| formula | system | method | remark | result |
|---|---|---|---|---|
| bare Si(100), with buckled dimers (p(2×2)) | Cl atom (in Cl2Sn; bonded to Sn, and to Si of the surface; one of 2 alike) of reacted SnCl4 (split into Cl2Sn (on Si) and 2 × Cl (on Si)), coverage 0.85 per nm² | r2SCAN ΔSCF on r2SCAN+rVV10 geometries | its lab check passed, but had no case like this; other products may be lower | Cl 2p3/2 binding energy (referenced to the vacuum level of the adsorbate-free surface, calibrated to one measured line) 204.27 eV |
| clean (110) surface of molybdenum | Cl atom (bonded to 3 Mo of the surface) of the adsorbed product of the step SiH2Cl2 → SiH2Cl* + Cl*, coverage 0.89 per nm² | r2SCAN ΔSCF on r2SCAN+rVV10 geometries | its lab check passed, but had no case like this; the product may have lower forms | chlorine 2p3/2 electron binding energy below the Fermi level after calibration against a single experimental peak 199.40 eV |
| Ru(0001)-(2×2) with 0.25 ML of O in hcp sites | Cl atom (in Cl3Ti; bonded to Ti, and to Ru of the surface; one of 2 alike) of reacted TiCl4 (split into Cl3Ti (on O and Ru) and Cl (on Ru)), coverage 0.99 per nm² | r2SCAN ΔSCF on r2SCAN+rVV10 geometries | its lab check passed, but had no case like this; other products may be lower | chlorine 2p3/2 electron binding energy below the Fermi level after calibration against a single experimental peak 198.23 eV |
| clean amorphous InGaZnO<sub>4</sub> surface | Cl atom (bonded to Al, and to Zn of the surface) of intact adsorbed AlCl3, coverage 0.86 per nm² | HSE06 ΔSCF on r2SCAN+rVV10 geometries | its lab check passed, but had no case like this; one small patch, and a learned potential made the glass | Cl 2p3/2 binding energy (referenced to the vacuum level of the adsorbate-free surface, calibrated to one measured line) 204.60 eV |
| hydroxylated α-Al<sub>2</sub>O<sub>3</sub> (0001) facet with bridge-bonded OH at a surface concentration of 15.3/nm² | Cl atom (in Cl2Zr; bonded to Zr) of the adsorbed product of the step O-H* + O-ZrCl3* → (O)2ZrCl2* + HCl (earlier: ZrCl4 binds at O-H and loses Cl as HCl), coverage 0.73 per nm² | r2SCAN ΔSCF on r2SCAN+rVV10 geometries | its lab check passed, but had no case like this; the product may have lower forms | Cl 2p3/2 binding energy (referenced to the vacuum level of the adsorbate-free surface, calibrated to one measured line) 202.24 eV |
| β-Si<sub>3</sub>N<sub>4</sub>(10-10) (4.5 NH<sub>2</sub>/nm², 4.5 NH/nm²) | Cl atom (no bond to the surface; accepting 3 H bonds from N) of reacted HCl (split into Cl (with no bond to the surface) and H (on N)), coverage 0.76 per nm² | PBEsol ΔSCF on r2SCAN+rVV10 geometries | its lab check passed, but had no case like this; other products may be lower | Cl 2p3/2 binding energy (referenced to the vacuum level of the adsorbate-free surface, calibrated to one measured line) 201.50 eV |
| (101) face of alpha-cristobalite SiO<sub>2</sub> carrying 4.9 hydroxyls per square nanometre as single silanols | Cl atom (in Cl3HHfLaO2; bonded to Hf and La) of the adsorbed product of the step La-O-H* + HfCl4 → La-O-HfCl3* + HCl (earlier: LaCp3 binds at O-H and loses Cp as CpH, then H2O replaces the grafted group's Cp with OH, releasing CpH (twice)), coverage 0.61 per nm² | PBEsol ΔSCF on r2SCAN+rVV10 geometries | its lab check passed, but had no case like this; the product may have lower forms | Cl 2p3/2 binding energy (referenced to the vacuum level of the adsorbate-free surface, calibrated to one measured line) 204.84 eV |
| amorphous HfO2 with 6.7 OH per nm² | Cl atom (in Cl3Si; bonded to Si; one of 3 alike) of reacted SiCl4 (split into Cl3Si (on O) and Cl (on Hf)), coverage 0.84 per nm² | PBEsol ΔSCF on r2SCAN+rVV10 geometries | its lab check passed, but had no case like this; one small patch, and a learned potential made the glass; other products may be lower | Cl 2p3/2 binding energy (referenced to the vacuum level of the adsorbate-free surface, calibrated to one measured line) 205.01 eV |
| Ir(111)-(2×2)-O (θ = 1/4, fcc sites) | Cl atom (bonded to Ir of the surface; one of 3 alike) of reacted GeCl4 (split into ClGe (on Ir) and 3 × Cl (on Ir)), coverage 0.98 per nm² | PBEsol ΔSCF on r2SCAN+rVV10 geometries | its lab check passed, but had no case like this; other products may be lower | chlorine 2p3/2 electron binding energy below the Fermi level after calibration against a single experimental peak 197.09 eV |
| bare Cu(111) | Cl atom (bonded to B, and to Cu of the surface; one of 3 alike) of intact adsorbed BCl3, coverage 1.14 per nm² | PBEsol ΔSCF on r2SCAN+rVV10 geometries | its lab check passed, but had no case like this | chlorine 2p3/2 electron binding energy below the Fermi level after calibration against a single experimental peak 199.16 eV |
| bare wurtzite ZnO(10-10) | Cl atom (bonded to 2 Zn of the surface) of the adsorbed product of the step HfCl4 → HfCl3* + Cl*, coverage 0.75 per nm² | PBEsol ΔSCF on r2SCAN+rVV10 geometries | its lab check passed, but had no case like this; the product may have lower forms | Cl 2p3/2 binding energy (referenced to the vacuum level of the adsorbate-free surface, calibrated to one measured line) 203.59 eV |